DFT results

At the r²SCAN+U level, Ag2MnF5 (C2/c) shows a formation energy per atom of -2.02 eV per atom.